Calculated properties

Compound  Symmetry  System  Method  Remark  Result
Nb6NiAu  Pm-3  Co substituting for Ni, 1 in 4  MS-PBEl  doubtful: it includes the strain energy of another functional's geometry  ΔE<sub>sub</sub> 0.11 eV
Sr4CaO5  I4/m  -  r²SCAN+D3(BJ)  -  ΔH<sub>f</sub> -3.08 eV atom⁻¹
Hg<sub>2</sub>Se<sub>3</sub>TeZn<sub>2</sub>  P-4m2  neutral H interstitial defect (H<sub>i</sub>), vs. pure elements, 32 atoms/cell  DFT-PBEsol  -  defect formation energy 1.27 eV
HfZr3S4Se4  P3  As substituting for S (next to 1 Hf and 2 Zr), 1 in 12  rVV10  -  ΔE<sub>sub</sub> 2.57 eV
MoO<sub>4</sub>Zr  I4<sub>1</sub>/amd  (110) slab, 3.5 Å slab  DFT-r2SCAN  -  largest local spin magnetic moment μ<sub>spin</sub> 1.238 μB
YSc4AlN6  C2/m  -  DFT-r2SCAN  -  ΔH<sub>f</sub> -1.89 eV atom⁻¹
MnPdS<sub>2</sub>  R-3m  (11-20) slab, 4.7 Å slab  vdW-DF2  -  WF 4.99 eV
MnGa2O4  C2/m  (010) surface, 7.5 Å film  DFT-r2SCAN  not the ground state  surface energy σ 1.34 J/m^2
BiLu<sub>2</sub>O<sub>8</sub>V  I-4  -  DFT-r2SCAN  -  volume 12.1 A^3/atom
trirutile-type nickel tantalate  -  -  WC  -  computed largest energy gap near the Fermi level 0.902 eV; computed energy gap between occupied and unoccupied states 0.902 eV
Mg3Pt12Ag  P4/mmm  In substituting for Mg (site 1 of 2), 1 in 6  DFT-PBEsol  -  ΔE<sub>sub</sub> 0.85 eV
Al<sub>5</sub>As<sub>3</sub>Ga<sub>2</sub>P<sub>4</sub>  R3m  neutral Al vacancy defect (Vac<sub>Al</sub>) (site 1 of 5), vs. pure elements, 42 atoms/cell  PBEsol+D3(BJ)  doubtful: it includes the strain energy of another functional's geometry  defect formation energy 5.33 eV
AlHfRh  Pnma  (010) slab, 8.5 Å slab  rev-vdW-DF2  -  WF 4.67 eV
AgAs<sub>2</sub>Au<sub>2</sub>K<sub>3</sub>  C2/m  -  DFT-r2SCAN  -  hole conductivity effective mass (directional harmonic mean) 0.421 m_0; VRH shear modulus G 11.05 GPa; Hill Young's modulus E<sub>H</sub> 29.09 GPa; mixing energy relative to K<sub>3</sub>Au<sub>3</sub>As<sub>2</sub> and K<sub>3</sub>Ag<sub>3</sub>As<sub>2</sub> in the R-3m structure -8.911 meV atom⁻¹; Poisson's ratio (Voigt–Reuss–Hill average) 0.316; longitudinal sound velocity v<sub>l</sub> (polycrystalline) 2.667 km/s
Pb4SnS3Se2  Cm  Bi substituting for Se (next to 6 Pb), 1 in 6  r²SCAN-L  doubtful: it includes the strain energy of another functional's geometry  ΔE<sub>sub</sub> 2.48 eV
BaO<sub>4</sub>SrZn<sub>2</sub>  Amm2  -  rigid-ion Morse (force field)  -  bulk elastic modulus 91 GPa
AsBaPSb  C2  -  LAK  doubtful: it includes the strain energy of another functional's geometry  mixing energy relative to BaSbAs<sub>2</sub> and BaSbP<sub>2</sub> in the C2/m structure 10.37 meV atom⁻¹
Mo<sub>3</sub>S<sub>2</sub>Se<sub>6</sub>Ti  Cm  -  HSE12s  -  density of electronic states g(E) within roughly 0.4 eV on either side of the Fermi level 0.186 states/eV per atom
VRu3  -  (111) film, about 9 Å thick, with Zn for the outermost Ru  PBEsol+DMFT  -  maximum long-time d-shell magnetic moment in the paramagnetic phase 0.313 μB; largest instantaneous d-shell moment m<sub>inst</sub> 1.950 μB; mass enhancement m*/m 1.258
Cd2HgS2Se  Cmc21  (100) surface, 6.3 Å film  HISS  -  IP 6.57 eV
CaTi2O4-type iron(II) chromite  -  -  DFT-HSE06  -  largest local spin magnetic moment μ<sub>spin</sub> 3.535 μB
hexagonal titanium diboride  -  (10-11) slab, 12.1 Å slab  BLYP  doubtful: it includes the strain energy of another functional's geometry  surface energy σ 2.46 J/m^2
B<sub>2</sub>Co<sub>2</sub>Gd  -  (101) surface slab, roughly 10 Å in thickness, outermost Co sites occupied by Ir  HSEsol  -  WF 5.27 eV
C<sub>4</sub>MoTi<sub>3</sub>  C2/m  -  DFT-r2SCAN  -  minimum nearest-neighbour distance 2.144 Å